Calculated properties

Compound  System  Method  Remark  Result
O_i near the a-ZrO2/a-Al2O3 interface  4.4 Å into the amorphous ZrO2 from interface 2, bonded to 2 O + 1 Zr at charge +2, bonded to 3 Zr at charge -2  DFT (r2SCAN)  one site in one model; one charge is only metastable; the glass itself may hold the carrier; the same calculation in HSE06 missed its lab check  defect level (+2/+1) above E_V of a-ZrO2 -0.24 eV
zinc at the Σ7 (321)[-111] symmetric tilt grain boundary in fcc iridium  one solute atom per 0.83 nm²  DFT (r2SCAN)  only its sign was checked against measurements  Rice-Wang change in work of separation per solute atom, solute left in its as-cleaved position (negative if embrittling) -0.65 eV; ΔW_sep per unit area, no solute redistribution after cleavage -0.13 J m-2
substrate-free film of 2 cation layers cut parallel to (110) from crystalline GeO2 of the α-PbO2 structure type (Pbcn)  indexed on a 4.3 × 5.3 × 4.8 Å cell, bare  HSE06 on r2SCAN+rVV10 geometries  not checked against measurements; the k-mesh can miss a band edge  two-surface average ionization energy (IE) 8.94 eV; electron affinity E_vac − E_C (avg. of both sides) 5.01 eV; calculated bandgap energy (counting any surface states) 3.92 eV
gallium and vanadium co-doped tetragonal-phase ZrO2 (P42/nmc), at 3.12% and 3.12% of cation sites, respectively  stress-free, one quasi-random Zr30GaVO64 cell  r2SCAN+rVV10  -  theoretical density 6.014 g/cm3; effective polar optical phonon frequency 226 cm⁻¹